Simulation summary

C7H4Cl2O (space group P2_1, no. 4)
functional: HISS
theoretical band-gap energy: 4.21 eV

YIn3Ge4O14 (space group R-3m, no. 166)
functional: PBEsol
effective mass of electrons: 0.22 m₀

CoInAlSe4 (space group I-4, no. 82)
functional: CAM-B3LYP
magnetic moment per atom: 0.43 μB/atom

CrMoO3 (space group R-3c, no. 167)
functional: PBEsol
magnetic moment per atom: 0.73 μB/atom

CoFe7 (space group Fm-3m)
functional: r²SCAN
a-axis lattice constant: 7.255 angstrom
density ρ: 7.826 g/cc
mean NN distance: 2.565 angstrom

PbRuO3 (space group Pnma, no. 62)
functional: PBEsol
a-axis lattice constant: 5.552 angstrom
unit-cell parameter b: 7.713 angstrom
cell length c: 5.640 angstrom
density ρ: 9.798 g/cc
mean NN distance: 2.088 angstrom
smallest first-neighbour distance of lead: 2.486 angstrom

C7H7ClO4 (space group P-1, no. 2)
functional: HSE06+D3
theoretical band-gap energy: 3.81 eV

CdGa2GeAs4 (space group I-42m, no. 121), on the lattice of CdGa2SnAs4
functional: PBEsol
Hill shear modulus: 33.18 GPa
aggregate Young's modulus Y (VRH): 81.54 GPa
elastic stiffness constant C11: 81.26 GPa
elastic stiffness constant C12: 36.20 GPa
elastic stiffness constant C13: 33.72 GPa
elastic stiffness constant C33: 81.44 GPa